formula; symmetry; system; functional; remark; result
trigonal MoWTaS₆; P3m1; ε_biax = -0.75% in the (0001) plane; vdW-DF-cx; -; near-Fermi-level density of states (DOS, window half-width ≈ 0.2 eV) 0.263 states/eV per atom
trigonal GePbCSn; P3m1; -; DFT-PBEsol; doubtful; near-Fermi-level density of states (DOS, window half-width ≈ 0.2 eV) 0.251 states/eV per atom
rhombohedral Hf₃O; R-3c; -; DFT-PBEsol; doubtful; near-Fermi-level density of states (DOS, window half-width ≈ 0.2 eV) 0.318 states/eV per atom
orthorhombic VTa₂C₃; Immm; ε_biax = -0.75% in the (100) plane; RPBE; -; near-Fermi-level density of states (DOS, window half-width ≈ 0.2 eV) 0.409 states/eV per atom
B1 ZrC; -; -; LDA+SOC; -; "near-Fermi-level density of states (DOS, window half-width ≈ 0.2 eV) 0.152 states/eV per atom; average Fermi velocity 5.346 10⁵ m/s"
hexagonal TaFeS₄; P-6m2; ε_biax = -1.5% in the (0001) plane; PBE+D3(BJ); doubtful; "near-Fermi-level density of states (DOS, window half-width ≈ 0.2 eV) 0.621 states/eV per atom; maximum spin magnetic moment on a single atom 1.478 μB; elastic strain energy 5.601 meV/atom"
purple plague (Al₂Au); -; uniaxial strain ε = -0.75% along [001]; PBEsol+SOC; -; "near-Fermi-level density of states (DOS, window half-width ≈ 0.2 eV) 0.293 states/eV per atom; average Fermi velocity 10.29 10⁵ m/s"
monoclinic MnCuLi₄O₄; P2/m; -; DFT-PBE; -; "near-Fermi-level density of states (DOS, window half-width ≈ 0.2 eV) 0.300 states/eV per atom; spin polarization around the Fermi energy -99.64 %; maximum spin magnetic moment on a single atom 3.096 μB"
cubic TaFeCaPbO₆; F-43m; P = 6 GPa; LAK; -; "near-Fermi-level density of states (DOS, window half-width ≈ 0.2 eV) 0.560 states/eV per atom; spin polarization around the Fermi energy -39.13 %; maximum spin magnetic moment on a single atom 2.138 μB"
PdTl2Si2; P-3m1; -; DFT (LDA); -; near-Fermi-level density of states (DOS, window half-width ≈ 0.2 eV) 0.348 states/eV per atom
tetragonal Ru₂CaSrO₆; I-42m; -; DFT-PBE; -; "near-Fermi-level density of states (DOS, window half-width ≈ 0.2 eV) 0.522 states/eV per atom; spin polarization around the Fermi energy -29.48 %; maximum spin magnetic moment on a single atom 1.205 μB"
tetragonal Cd₂SSe; P4/mmm; -; PW91; doubtful; near-Fermi-level density of states (DOS, window half-width ≈ 0.2 eV) 0.095 states/eV per atom